{"formula": "KNaTaNbO6", "sg": "#47", "xc": "HSE", "crystal density [g/cc]": 5.776, "nearest-neighbor distance averaged over all atoms [Å]": 2.141, "lattice parameter along the a axis [Å]": 3.959, "cell length b [Å]": 5.600, "lattice parameter c [Å]": 5.602, "mean nearest-neighbour (NN) distance of niobium for a coordination number of 6 [Å]": 1.978}
{"formula": "Cd3ZnS3Se", "sg": "#38", "case": "neutral S-on-Se antisite, 32-atom cell, from the pure elements", "xc": "TM", "remark": "doubtful: it includes the strain energy of another functional's geometry", "E_f [eV]": -0.28}
{"formula": "CuAlSeTe", "sg": "#24", "xc": "GGA-PBEsol", "formation energy [eV per atom]": -0.43}
{"formula": "Cd2Hg4Se3Te3", "sg": "Cm", "case": "neutral Te vacancy (next to 1 Cd and 3 Hg), 36-atom cell", "xc": "HSE", "calculated maximum gap around the Fermi energy [eV]": 1.021, "calculated highest occupied to lowest unoccupied eigenvalue gap [eV]": 1.021}